DFT results

The band of the umbrella of CH3 bonded to C (2 modes per cell) at the reacting site after the step O-H* + O-Hf(NEtMe)3* → (O)2Hf(NEtMe)2* + HNEtMe (earlier: Hf(NEtMe)4 binds at O-H and loses NEtMe as HNEtMe) on OH-terminated amorphous SiO₂ (4.1 OH nm⁻²) (A_cell = 1.5 nm²) was studied in DFT-PBEsol (remark: such values missed their lab check in r2SCAN+rVV10; one small patch, and a learned potential made the glass; the product may have lower forms), where its harmonic band position averaged over modes with intensities as weights equals 1330 cm⁻¹.
Within r²SCAN+rVV10, the band of the wag of CH2 bonded to C and N (mixed with the umbrella of CH3 bonded to C; 3 modes per cell) at the reacting site after the step O-H* + Hf(NEtMe)4 → O-Hf(NEtMe)3* + HNEtMe on (OH + H)/Si(100)-(2×1) with one pair on every dimer and all pairs oriented alike along the row (A_cell = 1.2 nm²) (remark: the product may have lower forms) is found to have a harmonic band position averaged over modes with intensities as weights of 1370 cm⁻¹ and an ω_harm (D in place of H) of 1046 cm⁻¹.